{"formula": "ZrSiO4", "sg": "I41/amd", "case": "P on Si's site, charge -2, spin 1/2, about C1 symmetry, nucleus: Zr with 8 O at 2.10 to 2.34 Å, 3.1 Å from the atom with the most spin", "xc": "HSE06", "remark": "this charge is never the stable one; the isotropic part is numerically unsure by about 3 MHz; the isotropic part lacks core polarization", "isotropic component of the ⁹¹Zr hyperfine tensor [MHz]": 7.17}
{"formula": "monoclinic ZrO2", "case": "lithium replacing zirconium, charge -2, spin 1/2, about C1 symmetry, nucleus: Zr with 7 O at 2.03 to 2.25 Å, 2.17 Å from the atom with the most spin", "xc": "HSE06", "remark": "this charge is never the stable one; the isotropic part is numerically unsure by about 3 MHz; the isotropic part lacks core polarization", "isotropic component of the ⁹¹Zr hyperfine tensor [MHz]": 12.7}
{"formula": "HfZrO4", "sg": "Pc", "case": "Ag on Hf's site, polar orthorhombic phase, Hf and Zr in alternate (001) planes, charge 0, spin 1/2, about C1 symmetry, nucleus: Zr with 7 O at 2.09 to 2.26 Å, 2.09 Å from the atom with the most spin", "xc": "HSE06", "remark": "hardly checked against measurements for such a metal; the isotropic part is numerically unsure by about 3 MHz; the isotropic part lacks core polarization", "isotropic component of the ⁹¹Zr hyperfine tensor [MHz]": 8.88}
{"formula": "alpha-quartz SiO2", "sg": "P3221", "case": "S on O's site next to Zr on Si's site, charge +3, spin 1/2, about C1 symmetry, nucleus: Zr with 6 O at 1.88 to 2.63 Å, part of the defect, 3.82 Å from the atom with the most spin", "xc": "DD-PBE0 on HSE06 geometries", "remark": "the isotropic part is numerically unsure by about 3 MHz; the isotropic part lacks core polarization", "isotropic component of the ⁹¹Zr hyperfine tensor [MHz]": 0.74}
{"formula": "2H-AlN", "case": "zinc replacing aluminum complexed with zirconium replacing aluminum, charge +1, spin 1/2, about Cs symmetry, nucleus: Zr with 5 N at 2.03 to 2.93 Å, part of the defect, 4.98 Å from the atom with the most spin", "xc": "PBEsol on HSE06 geometries", "remark": "the isotropic part is numerically unsure by about 3 MHz; the isotropic part lacks core polarization", "isotropic component of the ⁹¹Zr hyperfine tensor [MHz]": -12.5}